Simulation summary

We ran r²SCAN on Li3GaGeO5 (Pna21) and found that its electronic permittivity by r2SCAN is 2.95.
We ran the Bethe-Salpeter equation (on r2SCAN's bands) on Ba2S4Ti (Pnma) and found that its binding energy of the lowest singlet exciton by the Bethe-Salpeter equation is 0.414 eV, its height of the first bright exciton above the lowest singlet is 5 meV, its separation of the lowest singlet from the first that isn't dark is 5 meV, its total oscillator strength of the first bright exciton is 0.39 per nm³, its best-polarised oscillator strength of the first bright exciton is 1.2 per nm³ and its height of the lowest singlet exciton above the lowest triplet is 233.7 meV.
When BeLi6O4 (P-43m) is calculated with r²SCAN, the net magnetic moment is 0.00 μB per atom.
We ran r2SCAN+rVV10 on CdHg2Se (P4/mmm) and found that its net magnetic moment is 0.00 μB per atom.
We ran r²SCAN on In2(CN2)3 (R-3c) and found that its electronic permittivity is 3.82, its lowest optical vibration at Γ is 55 cm⁻¹, its highest vibration at Γ, with the longitudinal shift is 2261 cm⁻¹, its lowest polar vibration is 143 cm⁻¹ and its static birefringence is 1.27.
When LiPt2B2 (I4/mmm) (wavelength: 633, thickness: 10) is calculated with GGA-PBEsol, the least plasma energy over polarisations is 4.46 eV, the reflectance at 633 nm is 48 %, the plasmonic quality −ε1/ε2 at 633 nm is 0.00, the lightness L* is 72, the redness a* is 4 and the yellowness b* is -1.
We ran an independent-particle absorption spectrum (r2SCAN, shifted to HSE06's gap) on K2LiNa3Sb2 (P-4m2) (gap: HSE06, wavelength: 589, thickness: 500) and found that its computed height of the onset of absorption above the band gap is 0.05 eV, its spread of the onset of absorption between polarisations is 0.00 eV, its absorption coefficient at 589 nm is 4.44 per μm and its limiting solar efficiency of a film 500 nm thick is 28.1 %.
When Al3NbO6 (R3m) (temperature: 300, grain: 20) is calculated with Boltzmann equation in r2SCAN, the mean lattice thermal conductivity at 300 K by the Boltzmann equation in r2SCAN is 17.53 W/(m K) and the lattice thermal conductivity in r2SCAN at 300 K in grains of 20 nm is 7.7 W/(m K).
When AcB2C2 (I4/mcm) is calculated with r²SCAN, the density is 7.26 g/cm³, the energy above competing phases is -47 meV/atom, the cohesive energy is 6.65 eV/atom and the states at Fermi level is 0.14 per eV per atom.
When Ge2SiH (P1) is calculated with r2SCAN+rVV10, the density-of-states mass of the electrons is 0.38 mₑ, the electron mass in the lightest direction is 0.13 mₑ, the electron mass in the heaviest direction is 13.57 mₑ, the electrons' distance to the next band at their edge is 0.09 eV, the density-of-states mass of the holes is 0.87 mₑ and the hole mass in the lightest direction is 0.30 mₑ.
We ran r2SCAN+D4 on FHHgO (P212121) and found that its density is 7.80 g/cm³ and its energy above competing phases is -22 meV/atom.
We ran HSE06 on BNbO4 (I41/amd) and found that its computed band gap is 4.29 eV.
We ran r²SCAN on CHf4Ti2 (P-3m1) and found that its volume is 18.3 Å³ per atom.
When BaBiO6PbTa (R3) is calculated with HSE06, the computed least direct gap is 3.60 eV.
When Cl5Sn2Tl (I4/mcm) is calculated with HSE06, the computed least direct gap is 3.83 eV and the computed band gap with spin-orbit coupling is 3.70 eV.
We ran r²SCAN on ilmenite-type MgO3Sn (R-3) and found that its density-of-states mass of the electrons is 0.32 mₑ, its electron mass in the lightest direction is 0.32 mₑ, its electron mass in the heaviest direction is 0.34 mₑ, its electrons' distance to the next band at their edge is 3.30 eV, its density-of-states mass of the holes is 8.97 mₑ and its hole mass in the lightest direction is 2.45 mₑ.
When LiCuTa2O6 (R3) is calculated with HSE06 (remark: without LO-TO splitting), the highest zone-center phonon frequency is 914 cm⁻¹.
When defect chalcopyrite CdGa2Se4 (I-4) is calculated with HSE06, the computed band gap is 2.44 eV. As measured, CdGa2Se4 (I-4) has a band gap of 2.43 eV (defect chalcopyrite, 298 K).
When NaPd3Sn2 (P6mm) is calculated with r²SCAN, the phonon-limited resistivity at 300 K along the best direction is 16.49 μΩ cm.
When I3Tl (C2/m) is calculated with r2SCAN+rVV10, the computed least direct gap is 1.08 eV.
When BaPt2Sr3 (R3m) is calculated with phonons alone in PBEsol, at 300 K, the mean free path of electrons at 300 K is 16.4 nm.
When α-OsP4 is calculated with r²SCAN, the net magnetic moment is 0.00 μB per atom.
When NbRb3Te4 (Cmc21) is calculated with r2SCAN+rVV10, the density is 4.24 g/cm³, the energy above competing phases is 29 meV/atom and the cohesive energy is 3.37 eV/atom.
We ran rev-vdW-DF2 on HgS2Ta (Pmc21) and found that its net magnetic moment is 0.00 μB per atom.
When AuRa3 (P-3m1) is calculated with r²SCAN, the net magnetic moment is 0.00 μB per atom.
We ran linear response in r2SCAN on AgLi5Si2 (P-4m2) and found that its electron-phonon coupling λ is 0.42.
When AlNaS4Si (I-4) is calculated with r²SCAN, the computed least direct gap is 4.45 eV.
When LiMgPdSi (F-43m) is calculated with isotropic Eliashberg theory in r2SCAN, the superconducting temperature by isotropic Eliashberg theory is 0.5 K.
When LiBiSnI6 (P312) is calculated with HSE06, the computed band gap is 1.74 eV.
We ran r²SCAN on AlLi2Sc (I4/mmm) and found that its formation energy is -0.04 eV per atom.
When BeCN2 (Cc) is calculated with r2SCAN+rVV10, the hole mass in the heaviest direction is 4.81 mₑ, the holes' distance to the next band at their edge is 1.11 eV, the electrons' least distance to the next band, among the states near their edge is 3.95 eV and the least vertical distance from the holes' band to the next, near its edge is 0.89 eV.
When cubic double perovskite Ba2MgO6Re is calculated with r²SCAN, the formation energy is -2.71 eV per atom.